Computed values

With r²SCANh, we obtain for TbInO3 (P63cm) (on the r2SCAN structure) (remark: 4f levels left out) a calculated least direct gap of 3.57 eV.